Simulation summary

InAl2As2Sb [P3m1] / vdW-DF-cx / E_f: -0.28 eV atom⁻¹
ordered VPtS₀.₅Se₃.₅ [P3m1, #156] / optB86b-vdW (remark: doubtful: it includes the strain energy of another functional's geometry) / E_f: -0.52 eV atom⁻¹
Sn₃S₄Se₂ [P-3m1, #164], P-3m1 chemical order, 17% hetero-pairs / PET-MAD-S 1.6+D3(BJ) (machine-learned potential) / E_f: -0.54 eV atom⁻¹
Ba₂SrZr₃O₉ (barium strontium zirconium oxide) [Cmmm, #65] / MACE-MPA-0 (machine-learned potential) / E_f: -3.37 eV atom⁻¹